Simulation summary

BrI4Nb (#59)
functional: r2SCAN+rVV10
net magnetization: 0.00 μB/atom

MoNaO6V (#8)
functional: r2SCAN
density: 3.81 g/cm³
atomisation energy per atom: 5.47 eV atom⁻¹

orthorhombic Y2TiO5 (Pnma)
functional: r2SCAN
heat of formation: -3.74 eV atom⁻¹

IKO3 (#161)
functional: r2SCAN+rVV10
net magnetization: 0.00 μB/atom

Cl4PbTe (#87)
functional: HSE06
computed E_gap: 1.98 eV

Bi2Li3PbY3 (#187)
functional: r2SCAN
ħω_p (r²SCAN): 2.07 eV
r2SCAN square-wire resistivity ρ (w = 8 nm, T = 300 K): 89.0 uOhm cm
Ziman resistivity ρe-ph at T = 77 K (r²SCAN): 11.38 uOhm cm
relative temperature coefficient of the electron-phonon resistivity, d(ln ρ)/dT, at 300 K: 0.36 % per K
τ_Drude (300 K, r2SCAN): 18.9 fs
ratio of the largest to the smallest principal resistivity calculated with r2SCAN: 2.43

Ca2CdAs2 (Cmc21)
functional: r2SCAN+rVV10
net magnetization: 0.00 μB/atom

Ba2MgMoN4 (I-4)
functional: HSE06
computed E_gap: 2.86 eV

AsLi (#14)
functional: evGW0 from r2SCAN
smallest direct gap from eigenvalue self-consistent GW0: 1.50 eV

Ac2MgTe7 (Cmmm)
functional: r2SCAN+rVV10
energy width ΔE of the transparent range above the lowest plasmon resonance: 0.00 eV
spectral bandwidth of optical hyperbolicity: 1.91 eV
CIE 1976 a,b chroma: 37
lightness in CIE L*a*b* colour space: 68
a* (CIE 1976 L*a*b*): 20
CIELAB b*: 32

Br3PbTl (#63)
functional: HSE06
computed minimum direct energy gap: 3.26 eV

Ag3As2Cs3 (#166), temperature: 600, doping: 19
functional: scattering in proportion to the density of states in PBEsol
thermoelectric power for 10¹⁹ electrons/cm³ at 600 K in the DOS scattering model: -264 μV/K
thermoelectric power for 10¹⁹ holes/cm³ at 600 K in the DOS scattering model: 482 μV/K